Q: What does RPBE ΔSCF on r2SCAN+rVV10 geometries give for a surface Mo atom (bonded to H and 10 Mo, and to C and Al of the adsorbate; 0.1 Å above the adsorbate-free surface's top heavy atom; one of 3 alike) beside intact adsorbed AlEt3 on adsorbate-free Mo (110) facet (at a coverage of 0.89/nm²) (remark: its lab check passed, but had no case like this; at best metastable, as a reacted form is lower)?
A: The core-level Mo 3d5/2 binding energy (from the Fermi level, calibrated to one measured line) is 227.77 eV and the core-level Mo 3d5/2 binding-energy shift (relative to the substrate's own line) is -0.13 eV.